Q: What does rev-vdW-DF2 give for rhombohedral CsGeCl3 [R3m, rhombohedral]?
A: The calculated direct band gap is 1.64 eV.